{"formula": "InAg3O2", "sg": "R-3m, No. 166", "xc": "r2SCAN+D3(BJ)-ATM", "enthalpy of formation [eV atom⁻¹]": -0.23}
{"formula": "Ba2SnPbO6", "sg": "I4/m, No. 87", "xc": "DFT-PBEsol", "enthalpy of formation [eV atom⁻¹]": -2.04}
{"formula": "WMoS4", "sg": "P-6m2", "xc": "rev-vdW-DF2", "enthalpy of formation [eV atom⁻¹]": -1.00}
{"formula": "ordered Ta0.5Nb0.5C", "sg": "P-6, No. 174", "xc": "optB88-vdW", "remark": "doubtful: it includes the strain energy of another functional's geometry", "enthalpy of formation [eV atom⁻¹]": -0.19}
{"formula": "Sn2HgSeTe2", "sg": "P3m1, No. 156", "xc": "PET-OMat-S (machine-learned potential)", "enthalpy of formation [eV atom⁻¹]": -0.23}
{"formula": "ordered PbHf0.5Ti0.5O3", "sg": "P4/mmm, No. 123", "xc": "DFT-PBE", "remark": "doubtful: it includes the strain energy of another functional's geometry", "enthalpy of formation [eV atom⁻¹]": -2.41}
{"formula": "Mn6InGaC2", "sg": "Fm-3m", "case": "spins ferromagnetic", "xc": "DFT (LDA)", "remark": "doubtful: it includes the strain energy of another functional's geometry", "enthalpy of formation [eV atom⁻¹]": -0.05}
{"formula": "Sc3In2AlN6", "sg": "P3m1", "xc": "PET-MAD-S 1.6 (machine-learned potential)", "enthalpy of formation [eV atom⁻¹]": -1.22}
{"formula": "VSiC2", "sg": "P3m1, No. 156", "case": "in the ferromagnetic phase", "xc": "DFT-r2SCAN", "enthalpy of formation [eV atom⁻¹]": -0.02}
{"formula": "SnGeSiS6", "sg": "P2, No. 3", "xc": "SevenNet-0 (machine-learned potential)", "enthalpy of formation [eV atom⁻¹]": -0.22}
{"formula": "TlSnCrF7", "sg": "Cmcm, No. 63", "xc": "PBE+U", "enthalpy of formation [eV atom⁻¹]": -2.68}
{"formula": "BaMn9Ge4", "sg": "I4/mcm, No. 140", "xc": "DFT-PBE", "enthalpy of formation [eV atom⁻¹]": -0.07}